At the r2SCAN with spin–orbit coupling level, p-type conduction in MgTiTeO6 (space group P-31c, trigonal) (remark: The holes are so heavy that they may hop rather than move in bands, which the calculation assumes) shows a maximum power factor per unit relaxation time (PF/τ) at 300 K of 30 ×10¹⁰ W/(m K² s), a maximum power factor per unit relaxation time (PF/τ) at 600 K of 36 ×10¹⁰ W/(m K² s) and a maximum power factor per unit relaxation time (PF/τ) at 900 K of 36 ×10¹⁰ W/(m K² s).
At the HSE06 with spin–orbit coupling level, p-type conduction in WO3 (space group Pbcm, orthorhombic) shows a maximum power factor per unit relaxation time (PF/τ) at 300 K of 16 ×10¹⁰ W/(m K² s), a maximum power factor per unit relaxation time (PF/τ) at 600 K of 45 ×10¹⁰ W/(m K² s) and a maximum power factor per unit relaxation time (PF/τ) at 900 K of 71 ×10¹⁰ W/(m K² s).
According to HSE06 with spin–orbit coupling, holes in LiAlSiO4·H2O (space group Pna21) (remark: The holes are so heavy that they may hop rather than move in bands, which the calculation assumes) has a maximum power factor per unit relaxation time (PF/τ) at 300 K of 9.8 ×10¹⁰ W/(m K² s), a maximum power factor per unit relaxation time (PF/τ) at 600 K of 12 ×10¹⁰ W/(m K² s) and a maximum power factor per unit relaxation time (PF/τ) at 900 K of 13 ×10¹⁰ W/(m K² s).
At the HSE06 with spin–orbit coupling level, p-type conduction in Sr3BiN (space group Pm-3m, cubic) shows a maximum power factor per unit relaxation time (PF/τ) at 300 K of 3.0 ×10¹⁰ W/(m K² s), a maximum power factor per unit relaxation time (PF/τ) at 600 K of 7.5 ×10¹⁰ W/(m K² s) and a maximum power factor per unit relaxation time (PF/τ) at 900 K of 14 ×10¹⁰ W/(m K² s).